{"compound": "MoFe2Al", "space_group": "#139", "method": "DFT-PBE", "a [Å]": 4.193, "unit-cell edge length c [Å]": 5.754, "mass density [g/cc]": 7.700, "mean nearest-neighbor separation [Å]": 2.543, "d_min(Mo–first shell) [Å]": 2.543, "maximum first-shell bond length around molybdenum [Å]": 2.543}
{"compound": "MoSeTe", "space_group": "#156", "system": "(0001) biaxial strain, ε∥ = +1.5%, ε⊥ = 0", "method": "PET-OMat-S+D3(BJ) (machine-learned potential)", "energy relative to the unstrained structure [meV atom⁻¹]": 5.588, "average in-plane normal stress (+ tensile, − compressive) [GPa]": 2.637}
{"compound": "ZrCoSi4", "space_group": "#38", "method": "DFT (r2SCAN)", "remark": "doubtful: it includes the strain energy of another functional's geometry", "E_form [eV per atom]": -0.23}
{"compound": "Ti3CoPd2Ge3", "space_group": "#38", "system": "[010]–[001] shear strain: +0.75%", "method": "PET-OMat-S (machine-learned potential)", "energy relative to the unstrained structure [meV atom⁻¹]": 0.143, "stress in shear [GPa]": 0.436}